{"compound": "Pb3ZnS4", "space_group": "P-43m", "method": "r2SCAN meta-GGA", "hole effective mass (harmonic mean over directions) [m_e]": 0.629, "median energy of optical transitions [eV]": 4.592}
{"compound": "silver indium sulfide", "space_group": "Ama2, #40", "method": "PET-OMAD-S (machine-learned potential)", "energy relative to the Pmn21 ordering [meV/atom]": -27.34}
{"compound": "Nb2SnReSe8", "space_group": "Cm", "system": "+1.5% uniaxial strain along [010]", "method": "r2SCAN+rVV10", "remark": "doubtful: the average over energy may be far from the value at the Fermi level itself, and can even change the other way", "average DOS within approximately ±0.4 eV of the Fermi level [states/eV per atom]": 0.349}
{"compound": "TiSn3SSe7", "space_group": "P3m1, #156", "system": "(0001) biaxial strain, ε = +0.75%", "method": "PET-MAD-S 1.6+D3(BJ) (machine-learned potential)", "elastic strain energy [meV/atom]": 1.194, "average in-plane stress (tensile positive) [GPa]": 1.012}
{"compound": "BeHgZnS3", "space_group": "Imm2, #44", "method": "DFT (PBEsol)", "enthalpy of formation [eV/atom]": -0.64}
{"compound": "Li2Al2SeS3", "space_group": "P1, #1", "method": "HSE06 hybrid DFT", "mean atomic volume [Å³/atom]": 20.5}
{"compound": "Ta2Al3", "space_group": "Cmcm, #63", "system": "at a pressure of 20 GPa", "method": "DFT-LDA", "calculated electronic band gap [eV]": 0.00}
{"compound": "Mg2Zn2CdSe4Te", "space_group": "Cm, #8", "system": "ordered, space group R3m, 20% unlike pairs", "method": "PET-OMAD-S (machine-learned potential)", "mean atomic volume [Å³/atom]": 26.2}